DFT results

MACE-MPA-0 (machine-learned potential) gives Sn₃HfS₅Se₃ (R3m) a lowest optical phonon at the zone centre (negative if imaginary) of 50.69 cm⁻¹. r²SCAN predicts that ZrGe₅N₈ (R3̄m) has a volume of 10.6 Å³/atom. r²SCAN predicts that NbTaN₂ (Fmmm) has a calculated band gap of 0.00 eV. PET-OMAD-S (machine-learned potential) gives NbCu3 (I4/mmm) a shear modulus (Hill average) of 41.30 GPa, a Young's modulus (Hill average) of 114.4 GPa, an elastic constant C11 of 255.3 GPa, an elastic constant C12 of 83.29 GPa, an elastic constant C13 of 157.0 GPa and an elastic constant C33 of 183.0 GPa. HSE predicts that Li5NBr2 (Immm) (+1.12% shear strain between [010] and [100]) has a calculated smallest direct gap of 3.534 eV, an energy relative to the unstrained cell of 0.152 meV/atom and a shear stress of 0.256 GPa. optB88-vdW predicts that Hf2Ti2BiSb (I4mm) has a density of states within about 0.4 eV of the Fermi level of 0.784 states/eV per atom. SCAN+rVV10 predicts that Be₂Si₂P₃Sb (C2) has a hole mass (harmonic mean over directions) of 0.296 m_e. GGA-PBEsol gives AgLuFr₂I₅Br (I4mm) an electron effective mass of 0.22 m_e. r2SCAN+D3(BJ)-ATM predicts that La4N2S3 (C2/c) (+3% uniaxial strain along [010], other dimensions held) has a mean electronic relative permittivity of 6.217 and a long-wavelength refractive index (mean over directions) of 2.493. GGA-PBEsol gives Sr2Al3Zn (R-3m) a resistivity at 300 K of 20.7 μΩ cm. HSEsol predicts that ScTiCu4In2 (P4/mmm) (remark: without LO-TO splitting) has a highest zone-center phonon of 258 cm-1. HSE predicts that GaInS₂Se (Cm) (remark: without LO-TO splitting) has a highest zone-center phonon of 330 cm-1. LDA gives WMo₅Nb₂ (I4/mmm) (remark: doubtful: it includes the strain energy of another functional's geometry) an energy of mixing from NbW3 and NbMo3 in the P4/mmm structure of -10.95 meV/atom. r²SCAN gives Mn₂LiIO₆ (R3) a formation energy of -1.43 eV/atom. GGA-PBEsol predicts that MnAl (P4/mmm) (at 5 GPa) (remark: without LO-TO splitting) has a highest zone-center phonon of 367 cm-1. r²SCAN gives InScS₂ (P6₃/mmc) a hole mass (harmonic mean over directions) of 0.298 m_e and an energy relative to the R3m structure of -14.41 meV/atom.